Formula, Case, Method, Remark, Result
decomposition of surface-bound SiI3N(CH3)2 to surface-bound N(CH3)2 and SiI3 on silicon-terminated tetragonal WSi2(112), -, rev-vdW-DF2, "this method missed its lab check; only an estimate, as no saddle converged; further bonds break past the saddle", "intrinsic activation energy of the surface step, from the adsorbed reactant 0.25 eV; transition-state energy relative to the gas-phase reactant -0.96 eV"
the reaction cyclo[C(CH2CH3)CH2CH2CH2CH2CH2]* → cyclo[C(CH2CH3)CH2CH2CH2CH2CH]* + H* on Ru(0001), -, rev-vdW-DF2, this method missed its lab check, "intrinsic activation energy of the surface step, from the adsorbed reactant 0.51 eV"
the reaction HCOO* → CO2* + H* on Mo(110), -, r2SCAN+rVV10//rev-vdW-DF2, the same calculation in rev-vdW-DF2 missed its lab check, "intrinsic activation energy of the surface step, from the adsorbed reactant 0.66 eV"
reaction B2* → 2 B* on Al-terminated θ-CuAl2(001), -, RPBE//rev-vdW-DF2, "the saddle has no imaginary mode on a rigid slab; the surface itself rearranges; the barrier may be too low, as DFT didn't follow the whole path", "intrinsic activation energy of the surface step, from the adsorbed reactant 1.02 eV"
reaction Mo(N(CH3)2)* → Mo* + N(CH3)2* on Mo/N-terminated β-Mo2N(001), -, RPBE//rev-vdW-DF2, -, "intrinsic activation energy of the surface step, from the adsorbed reactant 0.93 eV"
reaction Si(CH3)2(OC(CF3)(CHC(CF3)(O)))* → hfac* + Si(CH3)2* on Ir(111), hfac: hexafluoroacetylacetonate, optB88-vdW//rev-vdW-DF2, the same calculation in rev-vdW-DF2 missed its lab check, "intrinsic activation energy of the surface step, from the adsorbed reactant 0.68 eV"
the reaction H2* → 2 H* on Rh(111) precovered with 7.9 H per nm², 1.01 nm² cell, r2SCAN+rVV10//rev-vdW-DF2, the same calculation in rev-vdW-DF2 missed its lab check on clean surfaces' barriers; the slab's lower magnetic state isn't used, "intrinsic activation energy of the surface step, from the adsorbed reactant 0.00 eV; reverse activation energy relative to the separately adsorbed products 0.56 eV; transition-state energy relative to the gas-phase reactant -0.57 eV; transition-state energy relative to that on the clean surface, both referenced to the gas phase 0.07 eV"
Cl ligand loss on Al/Rh-terminated RhAl(110) (Al(N(CH3)2)Cl2* → Al(N(CH3)2)Cl* + Cl*), -, rev-vdW-DF2, this method missed its lab check, "intrinsic activation energy of the surface step, from the adsorbed reactant 0.14 eV; transition-state energy relative to the gas-phase reactant -2.24 eV"
the reaction Al(CH3)2ClI* → Al(CH3)2I* + Cl* on Al-terminated Al3Ta(110), -, r2SCAN+rVV10//rev-vdW-DF2, the same calculation in rev-vdW-DF2 missed its lab check; an earlier saddle may be higher, "intrinsic activation energy of the surface step, from the adsorbed reactant 0.57 eV"
the reaction cyclo[CH(SiCl2)CHCHCHCH]* → (Cp)* + SiCl2* on Si-terminated hexagonal MoSi2(10-11), -, r2SCAN+rVV10//rev-vdW-DF2, the same calculation in rev-vdW-DF2 missed its lab check, "intrinsic activation energy of the surface step, from the adsorbed reactant 1.17 eV"
SiH3SiH2* dissociation to SiH3* and SiH2* on the silicon-terminated (021) surface of C49-phase TiSi2 (a < c < b setting), -, optB88-vdW//rev-vdW-DF2, the same calculation in rev-vdW-DF2 missed its lab check, "intrinsic activation energy of the surface step, from the adsorbed reactant 0.59 eV"
dissociation of adsorbed cyclo[CH(SiCl2)CHCHCHCH] into adsorbed Cp and adsorbed SiCl2 on Ru/Si-terminated CsCl-type RuSi(110), -, optB88-vdW//rev-vdW-DF2, the same calculation in rev-vdW-DF2 missed its lab check, "intrinsic activation energy of the surface step, from the adsorbed reactant 0.95 eV"